At the MACE-MPA-0 (machine-learned potential) level, LuCuO2 (R-3m) shows a formation energy of -2.60 eV atom⁻¹.
At the Stillinger-Weber (force field) level, ordered CdSe0.25S0.25Te0.5 (#6) shows a volume of 29.9 Å3/atom.
At the r²SCAN+rVV10 level, Mg3YScCo2 (#12) shows a formation energy of -0.05 eV atom⁻¹.
According to DFT-r2SCAN, a neutral Pt vacancy defect (Vac_Pt) (next to 2 Au and 10 Pt) in Pt3Au (#47) (32-atom host supercell) has an average outward displacement of the defect's nearest neighbors of -0.051 Å and a maximum host-atom displacement of 0.112 Å.
According to EAM (force field), Co2PdNi2 (#139) has a Voigt–Reuss–Hill shear modulus of 64.24 GPa, a modulus of elasticity (Hill average) of 171.5 GPa, a C11 of 275.7 GPa, a C12 of 94.56 GPa, a C13 of 153.0 GPa and a C33 of 203.4 GPa.
According to DFT-PBEsol, a Cl dopant on an O site (Cl_O) in cubic antiperovskite rubidium auride oxide (substituted fraction x = 1/7) has a substitution energy E_sub of -1.08 eV.
According to SevenNet-0 (machine-learned potential), TiZn6 (R-3m) has a formation energy of -0.14 eV atom⁻¹.
At the DFT-r2SCAN level, the (001) surface of Ti2VC2 (#12) (22.1 Å thick layer) shows a computed E_gap of 0.00 eV.
At the DFT-PBEsol level, a neutral Ca self-interstitial (Ca_i) in Ca2Zn7Al (#115) (30-atom host supercell) shows an electronic density of states near the Fermi level (within about 0.4 eV) of 0.416 states/eV per atom.
At the DFT (LDA) level, a neutral Al vacancy defect (Vac_Al) in BaAlBO3F2 (#176) (48-site supercell, all Δμ = 0 relative to the elemental phases) (remark: doubtful: it includes the strain energy of another functional's geometry) shows a ΔEf of 13.57 eV.
According to MS-B86bl, HfTaVSi6 (#3) has an electronic density of states near the Fermi level (within about 0.4 eV) of 0.283 states/eV per atom.
According to HISS+SOC, sodium tetraiodoaluminate (NaAlI4) (#82) has an electron effective mass m* of 0.42 m_0.
At the DFT (LDA) level, Ga2Al2B3As7 (#119) shows a computed largest energy gap near the Fermi level of 0.763 eV and a computed ε(lowest unoccupied) − ε(highest occupied) of 0.763 eV.
According to DFT-PBEsol, BaZnIn (#12) has a formation energy of -0.34 eV atom⁻¹.
According to DFT-HSE06, a Se dopant on an O site (Se_O) in anti-ThCr2Si2-type La2BiO2 (substituted fraction x = 1/10) has an electronic density of states near the Fermi level (within about 0.4 eV) of 0.155 states/eV per atom.
At the DFT-HSE06 level, the (100) surface of BaBF5 (Pmn21) (9.9 Å film) shows an E_vac − E_VBM of 9.68 eV.